Simulation summary

When an O atom (bonded to 1 In and 2 Zn; 3.18 Å from the defect) at an O vacancy (charge 0; the missing O was bonded to 2 In and 2 Zn; nearest metals Zn at 1.8 Å, In at 1.9 Å, Zn at 2.2 Å, In at 2.5 Å and In at 2.9 Å) in In-Ga-Zn oxide (amorphous, 2:1:2 metal atomic ratio) is calculated with r2SCAN meta-GGA (remark: not checked against measurements; a learned potential made the glass; it may ionize in a larger cell; with the core hole its sign may differ), the initial-state O 1s core-level binding energy shift relative to the O average in the defect-free film is -0.34 eV and the initial-state contribution to the O 1s binding energy shift, referenced to the same atom with no defect present is 0.06 eV.

When the etch step (*Si)2(*SiH)SiH + HF(g) + H2O(g) → (*Si)2SiHF + *SiH2 + H2O(g) (HF breaking the Si-Si dimer bond, with H2O as the proton's relay) on Si(100)-(2×1), with one H on each dimer atom (1.18 nm² cell) is calculated with transition-state theory on rev-vdW-DF2//r2SCAN+rVV10 (remark: r2SCAN+rVV10 missed its lab check on barriers), the log10 k (k in s⁻¹) at 25 °C, starting from the adsorbed state is -9.0, the log10 k (k in s⁻¹) at 250 °C, starting from the adsorbed state is -0.6 and the log10 k (k in s⁻¹) at 600 °C, starting from the adsorbed state is 3.8.

We ran harmonic transition-state theory on rev-vdW-DF2 on the formation of 2 H* from surface-bound H₂ on the (0001) facet of Ru with 2.5 Cp rings per nm² already adsorbed (cell cross-section 1.59 nm^2) (remark: this method missed its lab check on clean surfaces' barriers) and found that its log10 of the reverse rate coefficient in s⁻¹ per surface site at 300 °C, for unit coverages of the reacting species is 4.2 and its log10 of the reactive sticking coefficient at 300 °C, neglecting site blocking by the layer is 0.0.

When gaseous SCl2 (name: sulfur dichloride) is calculated with binary-encounter-Bethe (BEB) theory on Hartree-Fock orbitals with an ωB97M-V threshold (remark: not checked against measurements), the Maxwellian electron-impact ionization rate coefficient at Te = 2 eV is 2.4e-16 m³/s, the Maxwellian electron-impact ionization rate coefficient at Te = 3 eV is 2e-15 m³/s, the Maxwellian electron-impact ionization rate coefficient at Te = 5 eV is 1.3e-14 m³/s and the Maxwellian electron-impact ionization rate coefficient at Te = 10 eV is 6.7e-14 m³/s.

When Sb₂Te₃ (diantimony tritelluride) (space group R3̄m, rhombohedral) (tetradymite structure) is calculated with r2SCAN+rVV10, the Bader charge of Te (on the site beside 3 Sb) is -0.34 e, the Bader charge of Sb (on the site beside 6 Te) is 0.59 e and the Bader charge of Te (on the site beside 6 Sb) is -0.49 e.

We ran B2GP-PLYP-D3(BJ)//ωB97X-D3(BJ) on gaseous CrBr4⁺ (doublet, cation of: chromium tetrabromide) (remark: a ground state's spin is unsure; spin-contaminated) and found that its electronic spin-state splitting E_quartet − E_doublet is 1.15 eV.

We ran r2SCAN+rVV10 on polar orthorhombic (Pca21) HfO₂ with Al on 6.25% of the cation sites and compensating vacancies on 1.56% of the O sites (film orientation (111), biaxial strain -1%, alloy model: one Hf₃₀Al₂O₆₃ SQS, domain state: single, tensor axes: 1 = long axis, 3 = P direction from the fluorite reference) (remark: not checked against measurements) and found that its effective thin-film piezoelectric coefficient d33,f (substrate-clamped, along the surface normal) is -5.22 pm/V.

We ran optB88-vdW//rev-vdW-DF2 on the decomposition of Al(CH₃)* to Al* + CH₃* over Mo(110) (remark: this method puts whole depositions too far uphill) and found that its ΔEr (each adsorbed species calculated separately) is -0.03 eV.

When a free pair of neutral strontium and lutetium atoms (lowest state identified, atoms colliding head-on, vs. initial relative kinetic energy) is calculated with scalar-relativistic PBE0 (remark: not checked against measurements), the r_min at 1 eV is 2.521 Å, the r_min at 3 eV is 2.200 Å, the r_min at 10 eV is 1.820 Å, the r_min at 30 eV is 1.505 Å, the r_min at 100 eV is 1.188 Å and the r_min at 300 eV is 0.931 Å.

We ran scalar-relativistic PBE0 on an isolated pair of neutral Ru and Os atoms (lowest electronic state found, relative to the separate atoms) (remark: not checked against measurements) and found that its two-body interaction energy at 0.4 Å separation is 7577.4 eV, its two-body interaction energy at 0.45 Å separation is 5256.7 eV, its two-body interaction energy at 0.5 Å separation is 3714.1 eV, its two-body interaction energy at 0.6 Å separation is 1999.4 eV, its two-body interaction energy at 0.7 Å separation is 1144.8 eV and its two-body interaction energy at 0.8 Å separation is 666.2 eV.

We ran GGA-PBEsol on B atoms randomly occupying interstitial sites in Ir (iridium) (space group Fm3̄m, cubic) (concentration of 5.8 per 100 host sites) and found that its density of states at the Fermi level is 0.92 states/(eV atom).

When the gas-phase dissociation BCl2(acac) → BCl(acac) + Cl (acac: acetylacetonato) is calculated with r2SCAN-D4//ωB97X-D3(BJ) (remark: not checked against measurements), the bond dissociation energy at 0 K is 3.29 eV.